First-principles data

NiH, (001) film, ~9 Å thick, outermost Ni replaced by Li
functional: DFT-PBE
geometric thickness (center to center of the outermost atoms): 7.424 Å
nearest-neighbor distance between a substituted site and the rest of the film: 1.865 Å

SnO, In replacing Sn in a sheet, doped with 25% indium
functional: DFT-PBEsol
geometric thickness (center to center of the outermost atoms): 2.317 Å
average bond length at the dopant site (4 nearest neighbors): 2.209 Å
per-atom area change ΔA/A_0: 2.459 %